intermetallic Ni7AuIn4 (P2/m)
functional: PBEsol
E_f: -0.09 eV per atom

In3Ge2 (indium germanide) (R-3m)
functional: LDA
E_f: 0.19 eV per atom

RePC (Pmm2)
functional: revTPSS
remark: doubtful: it includes the strain energy of another functional's geometry
E_f: 0.75 eV per atom

La2YSc3O9 (lanthanum yttrium scandium oxide) (P4/mmm)
functional: r2SCAN
E_f: -3.56 eV per atom